crystal & symmetry & case & functional & remark & result \\
\hline
calcium indium bromide CaInBr3 & - & film, in (010) orientation,, ca. 14 Å thick & r2SCAN & - & EA 2.85 eV \\
chromium gallium carbide Cr3GaC2 & P63/mmc, #194 & Sb substitutional on Cr (6-fold site), 1/24 substitution & SevenNet-0 (machine-learned potential) & - & substitution energy 5.00 eV \\
Fe2PbP4O14 & P-1, #2 & - & LDA & not the ground state & calculated largest spacing between adjacent energy levels near the Fermi level 0.696 eV; calculated gap between the highest occupied and lowest unoccupied levels 0.696 eV \\
Au4GeBi2 & P21/m, #11 & neutral Bi-site vacancy (next to 6 Au and 1 Ge), 28-atom supercell, elemental reference states & HSE06 & doubtful: it includes the strain energy of another functional's geometry & formation energy E_f 0.56 eV \\
LiFrPo (100) & P4/nmm, #129 & 7.7 Å thick layer & HSE06 & - & VBM depth below vacuum 4.18 eV \\
ZrCuSn & P31m & neutral Sn vacancy (6-fold site), 27-atom cell & r2SCAN & - & D(E) averaged from about 0.4 eV below to about 0.4 eV above EF 0.490 states/eV per atom \\
Pd-Au-Ag compound Pd3Au3Ag & P63/m, #176 & - & r2SCAN & - & ΔHf -0.09 eV per atom \\
MnMo4B2Si & Fmmm, #69 & Cr substitutional on Mo, 1/16 substitution & PBEsol & not the ground state & D(E) averaged from about 0.4 eV below to about 0.4 eV above EF 0.658 states/eV per atom; spin polarization near the Fermi level 14.00 %; total spin moment ms of the cell 8.56 μB; largest on-site spin moment 1.851 μB \\
RbLiZnO2 & C2/m & - & PBEsol & - & ΔHf -1.55 eV per atom \\
zirconium cobalt germanide Zr2CoGe2 & C2/m, #12 & Hf substitutional on Zr (15-fold site), with 25% hafnium & HSE06 & - & D(E) averaged from about 0.4 eV below to about 0.4 eV above EF 0.438 states/eV per atom \\
B1 AmP & - & - & PBEsol & - & ΔHf -1.29 eV per atom \\
indium bismuth telluride In2BiTe & Cmcm, #63 & (001) face, 12.4 Å thick layer & PBEsol & - & surface energy 0.23 J/m^2 \\
Ga6As5Sb & Pm, #6 & Al substitutional on Ga (site 2 of 6), 1/24 substitution & SevenNet-l3i5 (machine-learned potential) & - & substitution energy -0.32 eV \\
barium calcium silver arsenide BaCaAg2As2 & P-3m1, #164 & - & PET-OMAD-S (machine-learned potential) & - & Hill shear modulus 31.62 GPa; isotropic Young's modulus in the Voigt–Reuss–Hill (VRH) scheme 78.94 GPa; elastic stiffness c11 124.2 GPa; elastic stiffness c12 42.35 GPa; elastic stiffness c13 29.19 GPa; elastic stiffness c33 58.15 GPa \\
Zr6ZnBiSb & P-6 & - & WC & doubtful: it includes the strain energy of another functional's geometry & enthalpy of mixing ΔH_mix from the P-62m end members Zr6ZnSb2 and Zr6ZnBi2 0.033 meV per atom \\
InAgP2Se6 & P-31c, #163 & 2D slab, layer number N = 1 & G0W0+BSE & - & EB of the lowest-lying direct exciton 0.560 eV; lowest bright exciton energy 2.342 eV \\